Crystal & Space group & Case & Functional & Result \\
\hline
Ag$_5$CdSn$_2$ & Pmm2 & -1% uniaxial strain along [100] & DFT (PBEsol) & longest distance from Cd to its first shell of neighbours 3.167 Å; mean transverse strain 0.430 % \\
Cd2Bi2S4IBr & Cm & +2.4% biaxial strain in the (001) plane & r2SCAN meta-GGA & longest distance from Cd to its first shell of neighbours 2.989 Å; strain normal to the (001) plane -2.088 % \\
Mg$_2$NiCd$_2$Zn & F222 & -1% uniaxial strain along [100] & r2SCAN meta-GGA & longest distance from Cd to its first shell of neighbours 3.493 Å; mean transverse strain 0.327 % \\
MgCd$_3$Te$_4$ & Cm & +1.2% biaxial strain in the (010) plane & DFT (PBEsol) & longest distance from Cd to its first shell of neighbours 2.823 Å; strain normal to the (010) plane -1.175 % \\
Cd$_2$MnTe$_3$ & Cm & +2% uniaxial strain along [010] & DFT (PBEsol) & longest distance from Cd to its first shell of neighbours 2.809 Å; mean transverse strain -0.724 % \\
CdHfSi$_2$O$_7$ & C2 & -0.8% biaxial strain in the (100) plane & DFT (PBEsol) & longest distance from Cd to its first shell of neighbours 2.257 Å; strain normal to the (100) plane 0.785 % \\
CdZn9 & Amm2 & at 2.5 GPa & r2SCAN meta-GGA & longest distance from Cd to its first shell of neighbours 2.940 Å; change in volume -2.687 % \\
Pb$_5$CdTe$_6$ & C2/m & +1% uniaxial strain along [100] & DFT (PBEsol) & longest distance from Cd to its first shell of neighbours 3.089 Å; mean transverse strain -0.348 % \\
CdGeO$_2$Br$_2$ & Pmm2 & at 1.5 GPa & PBE+D3(BJ) & longest distance from Cd to its first shell of neighbours 2.201 Å; change in volume -3.639 % \\
MgCd$_2$CoO$_4$ & Cm & -1.5% uniaxial strain along [001] & DFT (PBEsol) & longest distance from Cd to its first shell of neighbours 2.242 Å; mean transverse strain 0.652 % \\
CdZn$_3$O$_4$ & Cm & +1% biaxial strain in the (100) plane & DFT (PBEsol) & longest distance from Cd to its first shell of neighbours 2.203 Å; strain normal to the (100) plane -1.119 % \\
cadmium antimonide & Pbca & -0.75% biaxial strain in the (001) plane & DFT-LDA & longest distance from Cd to its first shell of neighbours 3.019 Å; strain normal to the (001) plane 0.654 % \\
MgCdZn$_2$S$_4$ & Pm & +1.5% biaxial strain in the (001) plane & DFT (PBE) & longest distance from Cd to its first shell of neighbours 2.564 Å; strain normal to the (001) plane -1.171 % \\
MgCd$_2$Se$_3$ & P2$_1$ & +0.5% uniaxial strain along [010] & r2SCAN meta-GGA & longest distance from Cd to its first shell of neighbours 2.663 Å; mean transverse strain -0.175 % \\
MgZn3Cd2O6 & Cm & +1% biaxial strain in the (100) plane & DFT (PBE) & longest distance from Cd to its first shell of neighbours 2.247 Å; strain normal to the (100) plane -1.171 % \\
Mg3CdO4 & Cm & at 2 GPa & DFT (PBEsol) & longest distance from Cd to its first shell of neighbours 2.264 Å; change in volume -1.528 % \\